DFT results

Q: What does r2SCAN+U give for O12 Sb4 V1 (P1, no. 1)?
A: The magnetization is 0.057 T.